Simulation summary

ordered Zr0.5Ti0.5Si(010) slab (space group Pmc2_1, #26), film thickness 10.4 Å
functional: PBEsol
work function: 3.81 eV

Al2NiRu(110) slab (space group P4/mmm, #123), film thickness 8.4 Å
functional: PBEsol
work function: 4.88 eV